Calculated properties

r2SCAN meta-GGA run on Ca₂Zn₃CdSe₂Te₄ [#5] finished: Ca-site bond length averaged over the 4 nearest neighbours = 2.924 Å
DFT (PBEsol) run on Ca₂Ge₂PAs₃ [#5] finished: Ca-site bond length averaged over the 4 nearest neighbours = 2.929 Å
r2SCAN meta-GGA run on Ba3Ca2As4 [C2/m] finished: Ca-site bond length averaged over the 4 nearest neighbours = 2.900 Å
r2SCAN meta-GGA run on Ca₂Zn₂SeS₃ [#5] finished: Ca-site bond length averaged over the 4 nearest neighbours = 2.790 Å